Calculations on Al5N2P3 [R3m, #160] (-2.4% uniaxial strain parallel to [11-20]) with HSE06 yield a calculated band gap of 0.36 eV.
With HSE06, we obtain for ZnCd2STe2 [I-4m2, #119] a calculated band gap of 1.52 eV.